formula	system	functional	remark	result
α-cristobalite SiO₂ (101) with silanol number α_OH = 4.9 nm⁻² (single silanols)	C atom (in C4H11GaN2; bonded to 2 H and N) of the adsorbed product of the step O-Ga(NMe2)2* + H → O-Ga(NMe2)(NMeCH2)* + H2 (earlier: Ga(NMe2)3 monomer binds at O-H and loses NMe2 as HNMe2), coverage 0.61 per nm²	r²SCAN ΔSCF on r²SCAN+rVV10 geometries	not checked against measurements; the product may have lower forms	core-level C 1s binding-energy shift (relative to C bonded to 3 H and N in gaseous Ga(NMe2)3) -0.80 eV; initial-state part of the C 1s shift (relative to C bonded to 3 H and N in gaseous Ga(NMe2)3) 0.54 eV; final-state (screening) part of the C 1s shift (relative to C bonded to 3 H and N in gaseous Ga(NMe2)3) -1.34 eV
clean monoclinic HfO₂(001) surface	C atom (in C3H9Si; bonded to 3 H and Si; C-Si 1.86 Å; one of 2 alike) of reacted SiHMe3 (split into C3H9Si (on Hf and O) and H (on Hf)), coverage 0.95 per nm²	r²SCAN ΔSCF on r²SCAN+rVV10 geometries	not checked against measurements; the surface is metastable, as it has a lower form; other products may be lower	core-level C 1s binding-energy shift (relative to C bonded to 3 H and Si in gaseous SiHMe3) -0.28 eV; initial-state part of the C 1s shift (relative to C bonded to 3 H and Si in gaseous SiHMe3) 0.81 eV; final-state (screening) part of the C 1s shift (relative to C bonded to 3 H and Si in gaseous SiHMe3) -1.09 eV